Simulation summary

| formula | space group | case | functional | remark | result |
|---|---|---|---|---|---|
| ordered Hf<sub>0.5</sub>Zr<sub>0.5</sub>Cl<sub>4</sub> | P2 | - | rev-vdW-DF2 | doubtful | harmonic mean of the directional hole effective masses 1.820 m0 |
| K<sub>2</sub>PbW<sub>2</sub>O<sub>8</sub> | R-3m | - | vdW-DF | - | harmonic mean of the directional hole effective masses 1.429 m0 |
| ordered Si<sub>0.5</sub>Ge<sub>0.5</sub>O<sub>2</sub> | C2 | - | r²SCAN | doubtful | harmonic mean of the directional hole effective masses 4.264 m0 |
| Ba<sub>2</sub>SI<sub>2</sub> | C2/m | - | rVV10 | - | harmonic mean of the directional hole effective masses 0.668 m0 |
| ordered Ba<sub>0.5</sub>Sr<sub>0.5</sub>GaF<sub>5</sub> | C2 | - | r²SCAN | doubtful | harmonic mean of the directional hole effective masses 8.407 m0 |
| Mg<sub>2</sub>TaN<sub>3</sub> | C2/m | - | PBEsol | - | harmonic mean of the directional hole effective masses 0.503 m0; shear modulus (VRH average) 142.8 GPa; Hill Young's modulus E<sub>H</sub> 343.9 GPa; Poisson's ratio ν<sub>H</sub> in the Hill approximation 0.204; v<sub>L</sub> (polycrystal) 7.270 km s⁻¹ |
| cesium dibromoiodide | R-3m | - | PBEsol+D3(BJ) | doubtful | harmonic mean of the directional hole effective masses 1.419 m0 |
| ordered Cs<sub>0.2</sub>K<sub>0.8</sub>H | C2/m | - | WC | - | harmonic mean of the directional hole effective masses 1.498 m0 |
| Sr<sub>2</sub>AlGeAs | P2<sub>1</sub>/m | - | r²SCAN | - | harmonic mean of the directional hole effective masses 0.209 m0; shear modulus (VRH average) 19.96 GPa; Hill Young's modulus E<sub>H</sub> 50.62 GPa; Poisson's ratio ν<sub>H</sub> in the Hill approximation 0.268; v<sub>L</sub> (polycrystal) 4.021 km s⁻¹; transverse wave speed c<sub>T</sub> in a polycrystalline solid 2.264 km s⁻¹ |
| Cs2SrPb2Se4 | C2/m | - | r²SCAN | - | harmonic mean of the directional hole effective masses 1.058 m0 |
| Fr<sub>3</sub>Y<sub>2</sub>LuS<sub>6</sub> | C2/m | - | PBEsol | - | harmonic mean of the directional hole effective masses 0.571 m0; shear modulus (VRH average) 27.97 GPa; Hill Young's modulus E<sub>H</sub> 69.82 GPa; ω<sub>max</sub>(Γ) of the simulation cell 270.5 cm⁻¹; mixing enthalpy with respect to R-3m FrLuS<sub>2</sub> and R-3m FrYS<sub>2</sub> 0.708 meV atom⁻¹; Poisson's ratio ν<sub>H</sub> in the Hill approximation 0.248 |
| CaMgP<sub>2</sub>Te<sub>5</sub>Se | P1 | - | rev-vdW-DF2 | - | harmonic mean of the directional hole effective masses 0.533 m0; mixing enthalpy with respect to R3 CaMgP<sub>2</sub>Se<sub>6</sub> and R3 CaMgP<sub>2</sub>Te<sub>6</sub> 5.635 meV atom⁻¹ |
| scandium oxychloride | Pmmn | sheet, 2L | r²SCAN+rVV10 | doubtful | harmonic mean of the directional hole effective masses 0.733 m0 |
| ordered Al<sub>0.5</sub>Ga<sub>0.5</sub>NbO<sub>4</sub> | Cm | - | AM05 | doubtful | harmonic mean of the directional hole effective masses 2.761 m0 |
| Ca<sub>2</sub>HgI<sub>4</sub> | R-3m | - | r²SCAN+rVV10 | - | harmonic mean of the directional hole effective masses 4.727 m0 |
| PtTeCl2 | P-1 | - | GLLB-SC | doubtful | harmonic mean of the directional hole effective masses 1.278 m0 |
| Pd<sub>2</sub>GeO<sub>6</sub> | C2/m | sheet, 2L | HSEsol | doubtful | harmonic mean of the directional hole effective masses 2.847 m0 |
| Tl<sub>2</sub>VCl<sub>3</sub>F<sub>3</sub> | Fmm2 | - | r²SCAN | - | harmonic mean of the directional hole effective masses 1.055 m0; maximum spin magnetic moment on a single atom 0.966 μ_B |
| CaS2O6 | R3 | - | r²SCAN+D3(BJ) | doubtful | harmonic mean of the directional hole effective masses 2.627 m0 |
| Ba<sub>2</sub>PbF<sub>6</sub> | Immm | - | r²SCAN | - | harmonic mean of the directional hole effective masses 3.058 m0 |
| Cs<sub>2</sub>PdH<sub>4</sub> | P4<sub>2</sub>/mnm | - | PBEsol | doubtful | harmonic mean of the directional hole effective masses 7.595 m0 |
| Al4GaInSe6 | Cm | - | HSE06+D3 | - | harmonic mean of the directional hole effective masses 1.415 m0; mixing enthalpy with respect to C2/m GaAl<sub>2</sub>Se<sub>3</sub> and C2/m InAl<sub>2</sub>Se<sub>3</sub> 3.184 meV atom⁻¹ |
| CuAuAl<sub>2</sub>Se<sub>4</sub> | I-4 | - | r²SCAN | - | harmonic mean of the directional hole effective masses 0.474 m0; shear modulus (VRH average) 17.22 GPa; Hill Young's modulus E<sub>H</sub> 47.76 GPa; Poisson's ratio ν<sub>H</sub> in the Hill approximation 0.387; v<sub>L</sub> (polycrystal) 4.034 km s⁻¹; transverse wave speed c<sub>T</sub> in a polycrystalline solid 1.734 km s⁻¹ |
| Ba<sub>4</sub>LiCu<sub>2</sub>AgAs<sub>4</sub> | Cm | - | r²SCAN | - | harmonic mean of the directional hole effective masses 0.380 m0; mixing enthalpy with respect to Amm2 Ba<sub>2</sub>LiCuAs<sub>2</sub> and Amm2 Ba<sub>2</sub>CuAgAs<sub>2</sub> -7.601 meV atom⁻¹ |
| YTaN2O | Pmc21 | - | r²SCAN | doubtful | harmonic mean of the directional hole effective masses 1.626 m0 |
| Cd6SSe4Te | C2 | - | LDA | doubtful: the gap is so narrow that the bands may be inverted | harmonic mean of the directional hole effective masses 0.114 m0 |
| Y<sub>2</sub>MnAsO<sub>8</sub> | I-4m2 | - | PBEsol | - | harmonic mean of the directional hole effective masses 3.477 m0; shear modulus (VRH average) 52.41 GPa; Hill Young's modulus E<sub>H</sub> 139.2 GPa; C11 228.7 GPa; C12 50.52 GPa; C13 92.20 GPa |
| ordered CuAlSeTe<sub>0.5</sub>S<sub>0.5</sub> | P1 | - | r²SCAN | - | harmonic mean of the directional hole effective masses 0.465 m0; shear modulus (VRH average) 31.29 GPa; Hill Young's modulus E<sub>H</sub> 81.69 GPa; mixing enthalpy with respect to Cc CuAlSeTe and Cc CuAlSeS 18.45 meV atom⁻¹; Poisson's ratio ν<sub>H</sub> in the Hill approximation 0.305; v<sub>L</sub> (polycrystal) 4.878 km s⁻¹ |
| Rb<sub>2</sub>Tl<sub>3</sub>AgO<sub>2</sub>S | Pmm2 | - | r²SCAN | doubtful: the gap is so narrow that the bands may be inverted | harmonic mean of the directional hole effective masses 0.407 m0 |
| Cs<sub>2</sub>SiH<sub>6</sub> | Fm-3m | - | LDA | - | harmonic mean of the directional hole effective masses 1.704 m0 |
| Ca<sub>2</sub>In<sub>2</sub>S<sub>5</sub> | P-3m1 | sheet, 1 layer thick | LDA | - | harmonic mean of the directional hole effective masses 0.469 m0 |
| LaAlTaNbO<sub>8</sub> | P2 | - | LDA | doubtful | harmonic mean of the directional hole effective masses 1.285 m0 |